Calculated properties

BaIr₂Si₉ (C2/c) by DFT (r2SCAN) → shortest Si–Si bond length 2.34 Å, shortest Ir–Si distance 2.41 Å, shortest Ba–Si distance 3.25 Å
AsHfS (Immm) by DFT (r2SCAN) → shortest As–As bond length 2.40 Å, shortest Hf–S distance 2.58 Å